With r²SCAN, we obtain for KPt4SiAs2 in P4/mmm a total magnetic moment per atom of 0.00 μB/atom.